Calculated properties

formula  symmetry  functional  remark  result
cubic VGaF3  Pm-3m, no. 221  AM05  -  net magnetization 0.0 μ_B/atom
tetragonal CuSc3N2S2  P-4m2, no. 115  r2SCAN  without LO-TO splitting  top zone-centre optical mode 536 cm^-1